DFT results

- orthorhombic intermetallic CaSc<sub>5</sub>Pd<sub>6</sub>(021) surface [#65]: DFT-r2SCAN work function 3.05 eV
- tetragonal SrSm<sub>2</sub>FeS<sub>5</sub> (strontium samarium iron sulfide) [#140], (101) surface plane: DFT-r2SCAN work function 4.82 eV
- cubic Cu<sub>2</sub>CoO<sub>4</sub> (copper cobalt oxide) [#227], (310) surface plane: r2SCAN+U+rVV10 work function 6.32 eV
- TiCrC2 [P63/mmc], (10-10) surface: DFT-r2SCAN work function 4.23 eV
- monoclinic intermetallic Tb<sub>2</sub>Ir<sub>2</sub>Ga(11-1) surface [#15]: DFT-r2SCAN work function 3.40 eV
- orthorhombic intermetallic Mg<sub>5</sub>ZrPd<sub>6</sub>(100) surface [#71]: DFT-r2SCAN work function 4.09 eV
- orthorhombic HfTa<sub>3</sub>C<sub>4</sub> (hafnium tantalum carbide) [#65], (021) surface plane: DFT-r2SCAN work function 3.37 eV
- MoSi2-type Hf<sub>2</sub>Cu(105) surface [#139]: DFT-r2SCAN work function 3.91 eV
- tetragonal intermetallic Ni<sub>4</sub>Pt<sub>5</sub>(109) surface [#139]: r2SCAN+rVV10 work function 5.16 eV
- orthorhombic intermetallic Sc<sub>3</sub>MgIn(001) surface [#63]: r2SCAN+rVV10 work function 3.71 eV
- monoclinic TiNb<sub>2</sub>C<sub>3</sub> (titanium niobium carbide) [#12], (10-1) surface plane: DFT-r2SCAN work function 3.63 eV
- orthorhombic Hf<sub>4</sub>NiGe<sub>4</sub> (hafnium nickel germanide) [#62], (031) surface plane, spin-paired calculation: DFT-PBEsol work function 4.15 eV
- ScTe [P63/mmc], (10-10) surface: DFT-r2SCAN work function 3.49 eV
- orthorhombic intermetallic SrAuCd(112) surface [#62]: DFT-r2SCAN work function 3.14 eV
- orthorhombic intermetallic Mg<sub>3</sub>RhSn(010) surface [#63]: DFT-r2SCAN work function 3.45 eV
- NiAs-type MnSb [P63/mmc], (10-12) surface: DFT-r2SCAN work function 4.38 eV
- orthorhombic intermetallic Ca<sub>2</sub>Au<sub>3</sub>Ga<sub>5</sub>(101) surface [#72]: DFT-r2SCAN work function 4.00 eV
- orthorhombic intermetallic SrCu<sub>4</sub>Ag(131) surface [#65]: DFT-r2SCAN work function 3.38 eV
- hexagonal intermetallic Zr<sub>5</sub>CuBi<sub>3</sub>(10-10) surface [#193]: DFT-r2SCAN work function 4.01 eV
- Fe3Al2Ge [P63/mmc], (10-10) surface: r2SCAN+rVV10 work function 4.68 eV
- antiperovskite La3AlN [Pm-3m], (210) surface: DFT-r2SCAN work function 2.62 eV
- rhombohedral Th<sub>2</sub>CN(10-17) surface [#166]: r2SCAN+rVV10 work function 2.37 eV
- hexagonal ditantalum nitride(0001) surface [#162]: r2SCAN+rVV10 work function 4.93 eV
- monoclinic HfTe<sub>3</sub> (hafnium tritelluride) [#11], (10-3) surface plane: r2SCAN+rVV10 work function 4.93 eV
- tetragonal ThCu<sub>2</sub>Si<sub>2</sub> (thorium copper silicide) [#139], (104) surface plane: DFT-r2SCAN work function 3.74 eV
- Au2Al [Pnma], (011) surface: DFT-r2SCAN work function 4.41 eV
- Mg<sub>2</sub>Ni<sub>3</sub>Si Laves phase(21-31) surface, spin-paired calculation: r2SCAN+rVV10 work function 3.84 eV
- tetragonal intermetallic HfBi(001) surface [#129]: r2SCAN+rVV10 work function 4.52 eV
- tetragonal Pt<sub>5</sub>ZnSi (platinum zinc silicide) [#123], (113) surface plane: DFT-r2SCAN work function 5.19 eV
- ScNbP [Pnma], (210) surface: DFT (LDA) work function 4.03 eV
- D022 niobium trialuminide(101) surface: DFT-r2SCAN work function 4.45 eV
- ZrPtGe2 [P4/nmm], (102) surface: DFT-r2SCAN work function 4.60 eV